| formula | symmetry | system | functional | remark | result |
|---|---|---|---|---|---|
| Ba3Sb2P | P-62m, No. 189 | positive charge carriers (holes) | HSE06 with spin–orbit coupling | - | absolute Seebeck coefficient S(T = 600 K) at doping level N = 1e+18 cm⁻³ 482 uV/K; absolute Seebeck coefficient S(T = 600 K) at doping level N = 1e+19 cm⁻³ 333 uV/K; absolute Seebeck coefficient S(T = 600 K) at doping level N = 1e+20 cm⁻³ 155 uV/K; absolute Seebeck coefficient S(T = 600 K) at doping level N = 1e+21 cm⁻³ 40 uV/K |
| K2Hg3Ge2S8 | C2 | electrons | r2SCAN with spin–orbit coupling | - | absolute Seebeck coefficient S(T = 600 K) at doping level N = 1e+18 cm⁻³ -479 uV/K; absolute Seebeck coefficient S(T = 600 K) at doping level N = 1e+19 cm⁻³ -284 uV/K; absolute Seebeck coefficient S(T = 600 K) at doping level N = 1e+20 cm⁻³ -115 uV/K |
| Ba2MgP2 | Cmc21, No. 36 | positive charge carriers (holes) | r2SCAN with spin–orbit coupling | - | absolute Seebeck coefficient S(T = 600 K) at doping level N = 1e+18 cm⁻³ 599 uV/K; absolute Seebeck coefficient S(T = 600 K) at doping level N = 1e+19 cm⁻³ 403 uV/K; absolute Seebeck coefficient S(T = 600 K) at doping level N = 1e+20 cm⁻³ 223 uV/K; absolute Seebeck coefficient S(T = 600 K) at doping level N = 1e+21 cm⁻³ 99 uV/K |
| tetragonal SrC2 | - | positive charge carriers (holes) | HSE06 with spin–orbit coupling | - | absolute Seebeck coefficient S(T = 600 K) at doping level N = 1e+18 cm⁻³ 796 uV/K; absolute Seebeck coefficient S(T = 600 K) at doping level N = 1e+19 cm⁻³ 598 uV/K; absolute Seebeck coefficient S(T = 600 K) at doping level N = 1e+20 cm⁻³ 400 uV/K; absolute Seebeck coefficient S(T = 600 K) at doping level N = 1e+21 cm⁻³ 214 uV/K |
| Bi2O2(SO4) | C2/c | electrons | HSE06 with spin–orbit coupling | - | absolute Seebeck coefficient S(T = 600 K) at doping level N = 1e+18 cm⁻³ -649 uV/K; absolute Seebeck coefficient S(T = 600 K) at doping level N = 1e+19 cm⁻³ -451 uV/K; absolute Seebeck coefficient S(T = 600 K) at doping level N = 1e+20 cm⁻³ -261 uV/K; absolute Seebeck coefficient S(T = 600 K) at doping level N = 1e+21 cm⁻³ -117 uV/K |
| RbVO3 | Pbcm, No. 57 | electrons as charge carriers | HSE06 with spin–orbit coupling | The electrons are so heavy that they may hop rather than move in bands, which the calculation assumes | absolute Seebeck coefficient S(T = 600 K) at doping level N = 1e+18 cm⁻³ -814 uV/K; absolute Seebeck coefficient S(T = 600 K) at doping level N = 1e+19 cm⁻³ -616 uV/K; absolute Seebeck coefficient S(T = 600 K) at doping level N = 1e+20 cm⁻³ -418 uV/K; absolute Seebeck coefficient S(T = 600 K) at doping level N = 1e+21 cm⁻³ -223 uV/K |
| MgB2C2 | Cmce, No. 64 | electrons as charge carriers | HSE06 with spin–orbit coupling | - | absolute Seebeck coefficient S(T = 600 K) at doping level N = 1e+18 cm⁻³ -660 uV/K; absolute Seebeck coefficient S(T = 600 K) at doping level N = 1e+19 cm⁻³ -462 uV/K; absolute Seebeck coefficient S(T = 600 K) at doping level N = 1e+20 cm⁻³ -273 uV/K; absolute Seebeck coefficient S(T = 600 K) at doping level N = 1e+21 cm⁻³ -124 uV/K |
| portlandite (Ca(OH)2) | - | positive charge carriers (holes) | r2SCAN with spin–orbit coupling | - | absolute Seebeck coefficient S(T = 600 K) at doping level N = 1e+18 cm⁻³ 796 uV/K; absolute Seebeck coefficient S(T = 600 K) at doping level N = 1e+19 cm⁻³ 598 uV/K; absolute Seebeck coefficient S(T = 600 K) at doping level N = 1e+20 cm⁻³ 400 uV/K; absolute Seebeck coefficient S(T = 600 K) at doping level N = 1e+21 cm⁻³ 213 uV/K |
| CuScHfS4 | Imma, No. 74 | positive charge carriers (holes) | HSE06 with spin–orbit coupling | - | absolute Seebeck coefficient S(T = 600 K) at doping level N = 1e+18 cm⁻³ 618 uV/K; absolute Seebeck coefficient S(T = 600 K) at doping level N = 1e+19 cm⁻³ 422 uV/K; absolute Seebeck coefficient S(T = 600 K) at doping level N = 1e+20 cm⁻³ 237 uV/K; absolute Seebeck coefficient S(T = 600 K) at doping level N = 1e+21 cm⁻³ 88 uV/K |
| Ag2HgGeTeSe3 | Cm, No. 8 | positive charge carriers (holes) | r2SCAN with spin–orbit coupling | The undoped crystal's own electrons and holes change the coefficient by 10 μV/K or more up to 10¹⁹ per cm³ at 300 K, up to 10²⁰ at 600 K and up to 10²⁰ at 900 K, and the second set's often at heavier doping and lower temperature too. Those values, of which some even have their sign reversed, hang on the gap, and on giving electrons and holes the same relaxation time. r2SCAN usually makes a gap too narrow. HSE06 gives these bands a gap of 0.35 eV | absolute Seebeck coefficient S(T = 600 K) at doping level N = 1e+18 cm⁻³ -29 uV/K; absolute Seebeck coefficient S(T = 600 K) at doping level N = 1e+19 cm⁻³ 47 uV/K; absolute Seebeck coefficient S(T = 600 K) at doping level N = 1e+20 cm⁻³ 206 uV/K; absolute Seebeck coefficient S(T = 600 K) at doping level N = 1e+21 cm⁻³ 92 uV/K |
| monoclinic RbH2PO4 | P21/m, No. 11 | electrons as charge carriers | r2SCAN with spin–orbit coupling | - | absolute Seebeck coefficient S(T = 600 K) at doping level N = 1e+18 cm⁻³ -493 uV/K; absolute Seebeck coefficient S(T = 600 K) at doping level N = 1e+19 cm⁻³ -298 uV/K; absolute Seebeck coefficient S(T = 600 K) at doping level N = 1e+20 cm⁻³ -123 uV/K |
| Na3RuH7 | P42/mnm, No. 136 | electrons as charge carriers | HSE06 with spin–orbit coupling | - | absolute Seebeck coefficient S(T = 600 K) at doping level N = 1e+18 cm⁻³ -628 uV/K; absolute Seebeck coefficient S(T = 600 K) at doping level N = 1e+19 cm⁻³ -430 uV/K; absolute Seebeck coefficient S(T = 600 K) at doping level N = 1e+20 cm⁻³ -234 uV/K; absolute Seebeck coefficient S(T = 600 K) at doping level N = 1e+21 cm⁻³ -73 uV/K |
| In2SnO5 | Cmcm, No. 63 | electrons as charge carriers | r2SCAN with spin–orbit coupling | - | absolute Seebeck coefficient S(T = 600 K) at doping level N = 1e+18 cm⁻³ -396 uV/K; absolute Seebeck coefficient S(T = 600 K) at doping level N = 1e+19 cm⁻³ -207 uV/K; absolute Seebeck coefficient S(T = 600 K) at doping level N = 1e+20 cm⁻³ -67 uV/K |
| Ca2TiO4 | Fddd, No. 70 | electrons as charge carriers | r2SCAN with spin–orbit coupling | - | absolute Seebeck coefficient S(T = 600 K) at doping level N = 1e+18 cm⁻³ -538 uV/K; absolute Seebeck coefficient S(T = 600 K) at doping level N = 1e+19 cm⁻³ -342 uV/K; absolute Seebeck coefficient S(T = 600 K) at doping level N = 1e+20 cm⁻³ -160 uV/K; absolute Seebeck coefficient S(T = 600 K) at doping level N = 1e+21 cm⁻³ -47 uV/K |
| Te3SeO8 | P-1, No. 2 | electrons as charge carriers | HSE06 with spin–orbit coupling | - | absolute Seebeck coefficient S(T = 600 K) at doping level N = 1e+18 cm⁻³ -671 uV/K; absolute Seebeck coefficient S(T = 600 K) at doping level N = 1e+19 cm⁻³ -473 uV/K; absolute Seebeck coefficient S(T = 600 K) at doping level N = 1e+20 cm⁻³ -279 uV/K; absolute Seebeck coefficient S(T = 600 K) at doping level N = 1e+21 cm⁻³ -113 uV/K |
| Al4CON2 | I-42m | electrons | r2SCAN with spin–orbit coupling | - | absolute Seebeck coefficient S(T = 600 K) at doping level N = 1e+18 cm⁻³ -469 uV/K; absolute Seebeck coefficient S(T = 600 K) at doping level N = 1e+19 cm⁻³ -274 uV/K; absolute Seebeck coefficient S(T = 600 K) at doping level N = 1e+20 cm⁻³ -108 uV/K |
| Tl3SbS3 | R3m | holes | r2SCAN with spin–orbit coupling | The undoped crystal's own electrons and holes change the coefficient by 10 μV/K or more up to 10¹⁸ per cm³ at 900 K, and the second set's often at heavier doping and lower temperature too. Those values hang on the gap, and on giving electrons and holes the same relaxation time. r2SCAN usually makes a gap too narrow. HSE06 gives these bands a gap of 1.58 eV | absolute Seebeck coefficient S(T = 600 K) at doping level N = 1e+18 cm⁻³ 677 uV/K; absolute Seebeck coefficient S(T = 600 K) at doping level N = 1e+19 cm⁻³ 480 uV/K; absolute Seebeck coefficient S(T = 600 K) at doping level N = 1e+20 cm⁻³ 291 uV/K; absolute Seebeck coefficient S(T = 600 K) at doping level N = 1e+21 cm⁻³ 145 uV/K |
| Sr2CaMoO6 | Pmmn, No. 59 | positive charge carriers (holes) | r2SCAN with spin–orbit coupling | - | absolute Seebeck coefficient S(T = 600 K) at doping level N = 1e+18 cm⁻³ 749 uV/K; absolute Seebeck coefficient S(T = 600 K) at doping level N = 1e+19 cm⁻³ 551 uV/K; absolute Seebeck coefficient S(T = 600 K) at doping level N = 1e+20 cm⁻³ 354 uV/K; absolute Seebeck coefficient S(T = 600 K) at doping level N = 1e+21 cm⁻³ 174 uV/K |
| Mg2Ta2O7 | P-1, No. 2 | positive charge carriers (holes) | HSE06 with spin–orbit coupling | - | absolute Seebeck coefficient S(T = 600 K) at doping level N = 1e+18 cm⁻³ 788 uV/K; absolute Seebeck coefficient S(T = 600 K) at doping level N = 1e+19 cm⁻³ 590 uV/K; absolute Seebeck coefficient S(T = 600 K) at doping level N = 1e+20 cm⁻³ 393 uV/K; absolute Seebeck coefficient S(T = 600 K) at doping level N = 1e+21 cm⁻³ 203 uV/K |
| PdSO4 | C2/c, No. 15 | electrons as charge carriers | r2SCAN with spin–orbit coupling | The undoped crystal's own electrons and holes change the coefficient by 10 μV/K or more up to 10¹⁸ per cm³ at 900 K, and the second set's often at heavier doping and lower temperature too. Those values hang on the gap, and on giving electrons and holes the same relaxation time. r2SCAN usually makes a gap too narrow. HSE06 gives these bands a gap of 3.15 eV | absolute Seebeck coefficient S(T = 600 K) at doping level N = 1e+18 cm⁻³ -747 uV/K; absolute Seebeck coefficient S(T = 600 K) at doping level N = 1e+19 cm⁻³ -549 uV/K; absolute Seebeck coefficient S(T = 600 K) at doping level N = 1e+20 cm⁻³ -351 uV/K; absolute Seebeck coefficient S(T = 600 K) at doping level N = 1e+21 cm⁻³ -158 uV/K |
| BaGaAlSe4 | P4/nbm, No. 125 | electrons as charge carriers | HSE06 with spin–orbit coupling | - | absolute Seebeck coefficient S(T = 600 K) at doping level N = 1e+18 cm⁻³ -445 uV/K; absolute Seebeck coefficient S(T = 600 K) at doping level N = 1e+19 cm⁻³ -252 uV/K; absolute Seebeck coefficient S(T = 600 K) at doping level N = 1e+20 cm⁻³ -97 uV/K |
| β-MgCl2 | - | electrons as charge carriers | HSE06 with spin–orbit coupling | - | absolute Seebeck coefficient S(T = 600 K) at doping level N = 1e+18 cm⁻³ -457 uV/K; absolute Seebeck coefficient S(T = 600 K) at doping level N = 1e+19 cm⁻³ -263 uV/K; absolute Seebeck coefficient S(T = 600 K) at doping level N = 1e+20 cm⁻³ -99 uV/K |
| Cs3TiF7 | P4/mbm, No. 127 | electrons as charge carriers | r2SCAN with spin–orbit coupling | The electrons are so heavy that they may hop rather than move in bands, which the calculation assumes | absolute Seebeck coefficient S(T = 600 K) at doping level N = 1e+18 cm⁻³ -860 uV/K; absolute Seebeck coefficient S(T = 600 K) at doping level N = 1e+19 cm⁻³ -662 uV/K; absolute Seebeck coefficient S(T = 600 K) at doping level N = 1e+20 cm⁻³ -463 uV/K; absolute Seebeck coefficient S(T = 600 K) at doping level N = 1e+21 cm⁻³ -262 uV/K |
| BaO2 | C2/c, No. 15 | electrons as charge carriers | r2SCAN with spin–orbit coupling | - | absolute Seebeck coefficient S(T = 600 K) at doping level N = 1e+18 cm⁻³ -631 uV/K; absolute Seebeck coefficient S(T = 600 K) at doping level N = 1e+19 cm⁻³ -434 uV/K; absolute Seebeck coefficient S(T = 600 K) at doping level N = 1e+20 cm⁻³ -242 uV/K; absolute Seebeck coefficient S(T = 600 K) at doping level N = 1e+21 cm⁻³ -97 uV/K |
| SrTi(PO4)2 | C2/c, No. 15 | positive charge carriers (holes) | HSE06 with spin–orbit coupling | - | absolute Seebeck coefficient S(T = 600 K) at doping level N = 1e+18 cm⁻³ 815 uV/K; absolute Seebeck coefficient S(T = 600 K) at doping level N = 1e+19 cm⁻³ 616 uV/K; absolute Seebeck coefficient S(T = 600 K) at doping level N = 1e+20 cm⁻³ 418 uV/K; absolute Seebeck coefficient S(T = 600 K) at doping level N = 1e+21 cm⁻³ 220 uV/K |
| Ge3Te2Se | P-3m1 | holes | HSE06 with spin–orbit coupling | - | absolute Seebeck coefficient S(T = 600 K) at doping level N = 1e+18 cm⁻³ 284 uV/K; absolute Seebeck coefficient S(T = 600 K) at doping level N = 1e+19 cm⁻³ 196 uV/K; absolute Seebeck coefficient S(T = 600 K) at doping level N = 1e+20 cm⁻³ 146 uV/K |
| chalcopyrite ZnGeAs2 | - | positive charge carriers (holes) | r2SCAN with spin–orbit coupling | The undoped crystal's own electrons and holes change the coefficient by 10 μV/K or more up to 10¹⁹ per cm³ at 900 K, and the second set's often at heavier doping and lower temperature too. Those values hang on the gap, and on giving electrons and holes the same relaxation time. r2SCAN usually makes a gap too narrow. HSE06 gives these bands a gap of 0.96 eV | absolute Seebeck coefficient S(T = 600 K) at doping level N = 1e+18 cm⁻³ 529 uV/K; absolute Seebeck coefficient S(T = 600 K) at doping level N = 1e+19 cm⁻³ 343 uV/K; absolute Seebeck coefficient S(T = 600 K) at doping level N = 1e+20 cm⁻³ 177 uV/K; absolute Seebeck coefficient S(T = 600 K) at doping level N = 1e+21 cm⁻³ 72 uV/K |
| BiCuOS | P4/nmm, No. 129 | electrons as charge carriers | r2SCAN with spin–orbit coupling | The undoped crystal's own electrons and holes change the coefficient by 10 μV/K or more up to 10¹⁹ per cm³ at 600 K and up to 10¹⁹ at 900 K, and the second set's often at heavier doping and lower temperature too. Those values hang on the gap, and on giving electrons and holes the same relaxation time. r2SCAN usually makes a gap too narrow. HSE06 gives these bands a gap of 0.97 eV | absolute Seebeck coefficient S(T = 600 K) at doping level N = 1e+18 cm⁻³ -214 uV/K; absolute Seebeck coefficient S(T = 600 K) at doping level N = 1e+19 cm⁻³ -240 uV/K; absolute Seebeck coefficient S(T = 600 K) at doping level N = 1e+20 cm⁻³ -128 uV/K |
| CaZrTeO6 | P-31c | electrons | HSE06 with spin–orbit coupling | - | absolute Seebeck coefficient S(T = 600 K) at doping level N = 1e+18 cm⁻³ -637 uV/K; absolute Seebeck coefficient S(T = 600 K) at doping level N = 1e+19 cm⁻³ -440 uV/K; absolute Seebeck coefficient S(T = 600 K) at doping level N = 1e+20 cm⁻³ -248 uV/K; absolute Seebeck coefficient S(T = 600 K) at doping level N = 1e+21 cm⁻³ -78 uV/K |
| BaAu2O4 | I41/a, No. 88 | positive charge carriers (holes) | HSE06 with spin–orbit coupling | - | absolute Seebeck coefficient S(T = 600 K) at doping level N = 1e+18 cm⁻³ 818 uV/K; absolute Seebeck coefficient S(T = 600 K) at doping level N = 1e+19 cm⁻³ 620 uV/K; absolute Seebeck coefficient S(T = 600 K) at doping level N = 1e+20 cm⁻³ 423 uV/K; absolute Seebeck coefficient S(T = 600 K) at doping level N = 1e+21 cm⁻³ 232 uV/K |
| alpha-Ta2C | - | electrons as charge carriers | r2SCAN with spin–orbit coupling | The undoped crystal's own electrons and holes change the coefficient by 10 μV/K or more up to 10²¹ per cm³ at 300 K, up to 10²¹ at 600 K and up to 10²¹ at 900 K, and the second set's often at heavier doping and lower temperature too. Those values hang on the overlap, and on giving electrons and holes the same relaxation time. r2SCAN can close a real gap. HSE06 gives these bands no gap | absolute Seebeck coefficient S(T = 600 K) at doping level N = 1e+18 cm⁻³ -51 uV/K; absolute Seebeck coefficient S(T = 600 K) at doping level N = 1e+19 cm⁻³ -51 uV/K; absolute Seebeck coefficient S(T = 600 K) at doping level N = 1e+20 cm⁻³ -50 uV/K; absolute Seebeck coefficient S(T = 600 K) at doping level N = 1e+21 cm⁻³ -47 uV/K |
| Cu2BeGeTe4 | I-4, No. 82 | electrons as charge carriers | r2SCAN with spin–orbit coupling | The undoped crystal's own electrons and holes change the coefficient by 10 μV/K or more up to 10¹⁹ per cm³ at 300 K, up to 10¹⁹ at 600 K and up to 10²⁰ at 900 K, and the second set's often at heavier doping and lower temperature too. Those values hang on the gap, and on giving electrons and holes the same relaxation time. r2SCAN usually makes a gap too narrow. HSE06 gives these bands a gap of 0.52 eV | absolute Seebeck coefficient S(T = 600 K) at doping level N = 1e+18 cm⁻³ -34 uV/K; absolute Seebeck coefficient S(T = 600 K) at doping level N = 1e+19 cm⁻³ -81 uV/K; absolute Seebeck coefficient S(T = 600 K) at doping level N = 1e+20 cm⁻³ -128 uV/K; absolute Seebeck coefficient S(T = 600 K) at doping level N = 1e+21 cm⁻³ -61 uV/K |